Calculated properties

| Crystal | Case | Method | Remark | Solute binding energy relative to a substitutional site in bulk RhAl, negative if bound [eV] |
|---|---|---|---|---|
| P substituting for Al at the Σ3 (112)[11̄0] symmetric tilt grain boundary in RhAl with the CsCl structure | substituting for Al 1.3 Å from the boundary plane, one solute atom per 0.87 nm² | r2SCAN | not checked against measurements | -0.95 |